First-principles data

Al8Mn5 in No. 160 by optPBE-vdW → near-Fermi-level density of states (DOS, window half-width ≈ 0.4 eV) 0.688 states/eV per atom, spin polarization near the Fermi level -9.71 %, maximum spin magnetic moment on a single atom 0.858 Bohr magnetons
Ga5InZn2Sr2 in No. 5 by r2SCAN+SOC → near-Fermi-level density of states (DOS, window half-width ≈ 0.4 eV) 0.304 states/eV per atom, ΔE_mix vs. I4mm SrZnIn3 and I4mm SrZnGa3 9.277 meV/atom